Computed values

## O2RbSm [R-3m], for T = 300 K
DFT-r2SCAN results
phonon thermal conductivity along the a axis: 7.8 W m⁻¹ K⁻¹
κ_ph ∥ b: 7.8 W m⁻¹ K⁻¹
lattice part of the thermal conductivity along c: 3.4 W m⁻¹ K⁻¹

## RbS4Y [P4/nbm], for T = 600 K
DFT-r2SCAN results
lattice component of thermal conductivity (κ_l): 1.5 W m⁻¹ K⁻¹
lattice thermal conductivity without isotope scattering: 1.5 W m⁻¹ K⁻¹
κ_lat (grain size 100 nm): 1.3 W m⁻¹ K⁻¹
lattice contribution to the thermal diffusivity: 0.90 mm²/s
isochoric heat capacity per unit volume: 1.66 MJ/(m³ K)
heat-capacity-weighted anharmonic phonon linewidth as a percentage of frequency: 4.9

## NaErS2 [R-3m], holes
DFT-HSE06 results
Seebeck coefficient α for a doping density of 1e+18/cm³ at 900 K: 754 μV K⁻¹
Seebeck coefficient α for a doping density of 1e+19/cm³ at 900 K: 556 μV K⁻¹
Seebeck coefficient α for a doping density of 1e+20/cm³ at 900 K: 360 μV K⁻¹
Seebeck coefficient α for a doping density of 1e+21/cm³ at 900 K: 177 μV K⁻¹

## AsK [P212121]
r²SCAN and r²SCAN+rVV10 results
frequency of the highest polar LO mode: 217 cm^-1

## F2Sr2Te [I4/mmm], for T = 600 K
DFT-r2SCAN results
ω at 50% κ_ph accumulation: 59 cm^-1
ω at 90% κ_ph accumulation: 166 cm^-1

## S2TeY2 [Immm]
r²SCAN+rVV10 results
remark: without LO-TO splitting
maximum zone-center phonon frequency (no LO-TO splitting): 314 cm^-1

## Hg5SeTe4 [R3m]
HSE06 + SOC results
relaxation-time-normalized electrical conductivity of the undoped crystal parallel to the a axis at room temperature: 0.70 ×10¹⁸ per Ω m s
relaxation-time-normalized electrical conductivity of the undoped crystal parallel to the a axis at 600 K: 1.9 ×10¹⁸ per Ω m s
relaxation-time-normalized electrical conductivity of the undoped crystal parallel to the a axis at 900 K: 3.3 ×10¹⁸ per Ω m s

## ScTaO4 [Pnc2], holes
HSE06 + SOC results
peak thermoelectric power factor per relaxation time at room temperature: 18 ×10¹⁰ W/(m K² s)
peak thermoelectric power factor per relaxation time at 600 K: 31 ×10¹⁰ W/(m K² s)
peak thermoelectric power factor per relaxation time at 900 K: 35 ×10¹⁰ W/(m K² s)

## InRuSc2 [P4/mmm]
DFT-r2SCAN results
temperature coefficient of resistance (TCR) at room temperature: 0.36 % per K
specific electrical resistance at 77 K: 2.2 μΩ-cm
resistivity of a 8 nm nanowire along the most favorable of the three axes at room temperature: 16 μΩ-cm
current-weighted MFP at room temperature: 14 nm
Drude momentum relaxation time at room temperature: 19 fs
Wiedemann–Franz electronic thermal conductivity at room temperature: 54 W m⁻¹ K⁻¹

## Ag3LaSe3 [R-3]
r²SCAN+rVV10 results
averaged Ag self-IFC: 42 N/m
averaged La self-IFC: 107 N/m
averaged Se self-IFC: 95 N/m

## CdGe2Na2S6 [Cc]
DFT-r2SCAN results
remark: signs depend on the cell's orientation
nonlinear optical coefficient d12: -4.62 pm/V
nonlinear optical coefficient d31: 4.18 pm/V
nonlinear optical coefficient d13: 3.44 pm/V
nonlinear optical coefficient d33: -3.33 pm/V
nonlinear optical coefficient d11: -2.23 pm/V
nonlinear optical coefficient d32: 0.17 pm/V

## CaS6Sr5 [C2/m]
r²SCAN+rVV10 results
specific heat at constant volume at 298 K: 0.420 J/g·K